Within PBEsol, LuRe6Sn6 in P6/mmm, #191 (ε_biax = +2.4% in the (0001) plane) is found to have a cell parameter a of 5.595 Å, a cell length c of 9.099 Å, a density of 13.49 g/cm3, a mean NN distance of 2.819 Å, a minimum distance from Lu to its nearest neighbors of 3.108 Å and a largest Lu–ligand distance in the first coordination shell of 3.590 Å.